Computed values

crystal	space group	theory	result	experimental value
TiNbVBi	I4/mmm	r2SCAN	cell length a 4.928 Å; c-axis length 11.97 Å; density ρ 9.154 g cm⁻³; avg. NN distance rNN 2.794 Å; minimum first-shell distance around Bi 2.955 Å; largest Bi–ligand distance in the first coordination shell 2.993 Å	-
delta-AuSn	P6₃/mmc	r2SCAN	cell length a 4.358 Å; c-axis length 5.582 Å; density ρ 11.42 g cm⁻³; avg. NN distance rNN 2.834 Å; largest Au–ligand distance in the first coordination shell 2.877 Å	a = 4.323, c = 5.517 Å (δ), density 11.74 g/cm³ (δ, NiAs type)